Calculated properties

crystal	system	method	remark	log10 of the uptake rate on NiSi(010) over that on SiO2 (250 °C)
bare NiSi(010), in the setting Pnma, whose b is the shortest axis versus amorphous SiO2 with 4.1 OH per nm²	initial uptake of MoCl5 after the inhibitor (dimethylamino)trimethylsilane (100 Pa; a layer with a one-molecule gap in each cell wherever it stays, which leaves NiSi(010) with none), p_precursor = 10 Pa	transition-state theory on r2SCAN+rVV10 (no better than guessing on published processes)	this method missed its lab check on sticking probabilities; first steps on ideal surfaces, not a film's selectivity; one patch of a glass that a learned potential made; the slab has a lower form; this approach missed its lab check on selectivity; uptake on NiSi(010) may be too high	6.2